r²SCAN+rVV10 gives orthorhombic HfNbB₃ in Cmcm a V/N of 10.4 A^3/atom.
rev-vdW-DF2 predicts that orthorhombic PbICl in Cmcm has a V/N of 34.1 A^3/atom.
r2SCAN gives ThCoP in I41md a V/N of 18.0 A^3/atom.
r2SCAN predicts that orthorhombic NaTeO₂F in Pnma has a total magnetic moment per atom of 0.00 Bohr magnetons per atom.
r²SCAN+rVV10 predicts that monoclinic Na₃AcI₆ in C2 has a formation energy from the elements of -1.57 eV per atom.
r²SCAN+rVV10 predicts that monoclinic Rb₄Sb₂O₅ in P2₁/m has a V/N of 22.7 A^3/atom.
r²SCAN+U predicts that MnFeF4 in P-4m2 has a V/N of 11.3 A^3/atom.
r2SCAN predicts that trigonal GeTe₃I₂ in P3̄m1 has a maximum eigenvalue of the hole effective-mass tensor of 4.89 m_e, a separation ΔE between the top valence band and the next lower band at the hole band edge of 0.48 eV, a closest approach in energy of the next band to the lowest conduction band in the vicinity of the CBM of 0.25 eV, a minimum splitting between the top two valence bands near the VBM of 0.38 eV and an average in-plane hole effective mass (r2SCAN) of 0.56 m_e.